Computed values

The silicon vacancy in the silicon core of the 90° basal Shockley partial dislocation in silicon carbide in No. 186 (4H polytype, Burgers vector 1/3⟨1-100⟩, line along ⟨11-20⟩, glide plane (0001), core structure: glide set, with the single-period reconstruction, one defect per 12.3 Å of line) was studied in r²SCAN (remark: this method missed its lab check in Si; may include the metastable core's own relaxation; a neighbour fills the vacancy at the core or in the bulk), where its Eb to the dislocation (q = +1, Eb > 0 attractive) equals 3.90 eV, its Eb to the dislocation (q = +2, Eb > 0 attractive) equals 3.73 eV, its Eb to the dislocation (q = 0, Eb > 0 attractive) equals 4.42 eV and its Eb to the dislocation (q = -1, Eb > 0 attractive) equals 3.65 eV. Helium interstitial at a 71° mixed dislocation with Burgers vector b = 1/2⟨111⟩ in tungsten in No. 229 (1/2⟨111⟩(110) slip system, dislocation line along ⟨111⟩, one defect every 8.2 Å along the dislocation) was studied in GGA-PBEsol (remark: the same calculation in r2SCAN missed its lab check), where its Eb to the dislocation, positive if attractive equals 2.95 eV. Within HSE06 on r2SCAN geometries, Cu_i at the Ga-terminated core of the 30° Shockley partial in gallium arsenide in No. 216 (Burgers vector 1/6⟨112⟩, line along ⟨110⟩, glide plane (111), core structure: glide set, with its core atoms paired along the line, one defect per 16.0 Å of line) (remark: the same calculation in r2SCAN missed its lab check in Si; includes the potential of a charged line, which depends on the cell) is found to have an Eb to the dislocation (q = +1, Eb > 0 attractive) of 0.66 eV. Te substituting for Si at the 90° Shockley partial in silicon in No. 227 (Burgers vector 1/6⟨112⟩, line along ⟨110⟩, glide plane (111), core structure: glide set, with the double-period reconstruction, one defect per 15.4 Å of line) was studied in r²SCAN (remark: this method missed its lab check), where its defect–dislocation interaction energy, attraction counted as positive, Fermi energy 0.07 eV above the valence band edge equals 0.41 eV and its defect–dislocation interaction energy, attraction counted as positive, Fermi energy 0.59 eV above the valence band edge equals 0.93 eV.